First-principles data

crystal  space group  system  theory  remark  highest optical phonon frequency at Γ [1/cm]
Al2 Ba1 Se6 Si1  P1  under biaxial strain of -1.2% in the (010) plane  PBEsol  without LO-TO splitting  434